{"formula": "Bi2S3", "sg": "C2/m", "xc": "r²SCAN+rVV10 shifted to the HSE06 gap", "calculated absorption onset relative to the band gap [eV]": 0.12, "energy at which direct absorption first reaches 10 per micrometre [eV]": 2.31, "α_dir(589 nm) [per μm]": 6.0, "limiting efficiency of a 0.5-micrometre-thick solar cell based on the direct absorption spectrum [%]": 23.4}
{"formula": "Sn2AsP", "sg": "R3m", "xc": "r²SCAN+rVV10", "ΔE_f [eV per atom]": 0.02}
{"formula": "Ru3Pt", "sg": "P-6m2", "xc": "r2SCAN", "atomic volume [Å3/atom]": 14.0}
{"formula": "BaSr2InN", "sg": "P4/mmm", "xc": "r²SCAN+rVV10", "average QTAIM charge of Ba [e]": 1.13, "average QTAIM charge of Sr [e]": 1.31, "average QTAIM charge of In [e]": -1.77, "average QTAIM charge of N [e]": -1.98}
{"formula": "Pt5GeAs", "sg": "P4/mmm", "xc": "r2SCAN", "imaginary part of the interband dielectric function at 0.5 eV": 24, "imaginary part of the interband dielectric function at 0.75 eV": 25, "imaginary part of the interband dielectric function at 1 eV": 28, "imaginary part of the interband dielectric function at 1.25 eV": 23, "imaginary part of the interband dielectric function at 1.5 eV": 35, "imaginary part of the interband dielectric function at 2 eV": 41}
{"formula": "CrO", "sg": "Cccm", "xc": "r²SCAN+U", "ΔE to next VB (same spin) [eV]": 0.42}
{"formula": "YScSb", "sg": "I4/mmm", "xc": "r²SCAN+rVV10", "ρλ figure of merit along the worst transport axis [×10⁻¹⁶ Ω m²]": 35.3, "degree of spin polarization of the current [%]": 22}
{"formula": "BaSrYNbO6", "sg": "P222", "xc": "r2SCAN", "ΔE_f [eV per atom]": -3.38}